First-principles data

Compound, Symmetry, Functional, Result
C4H12Cl4S2Sn, P21/c, r²SCAN+rVV10, minimum carbon–hydrogen bond distance d_min 1.09 Å; minimum carbon–sulfur bond distance d_min 1.80 Å; minimum tin–chlorine bond distance d_min 2.43 Å
monoclinic Li4CoMnO6, C2, r²SCAN+U, energy above the convex hull 4 meV atom⁻¹; mass density 4.06 g/cc
monoclinic CsKAgBr3, P21/m, r²SCAN+rVV10, principal component of the electric field gradient at the cesium site -3.62 ×10²¹ V/m²; quadrupole asymmetry parameter for cesium 0.89; magnitude of CQ(Cs) 0.300 MHz; frequency of the uppermost Cs NQR line 0.059 MHz; principal component of the electric field gradient at the potassium site 0.34 ×10²¹ V/m²; quadrupole asymmetry parameter for potassium 0.31
cubic NaSrRhH6, F-43m, r²SCAN shifted to the HSE06 gap, static index of refraction (electronic only) 1.91; high-frequency dielectric constant ε∞ 3.64; real part of the complex refractive index at 589 nm 1.96; Abbe's number 27; threshold energy for direct absorption of 1 per micrometer 4.95 eV; calculated E_onset − Eg 0.59 eV